DFT results

Compound	Space group	Method	Refractive index perpendicular to the c axis at 589 nm	Index of refraction along c at a wavelength of 589 nm
Li4AuI5	R3m	r²SCAN+rVV10 shifted to the HSE06 gap	2.23	1.99
rhombohedral Br8 Cd1 Rb3 Tl3	R-3m	r²SCAN+rVV10 shifted to the HSE06 gap	1.87	1.90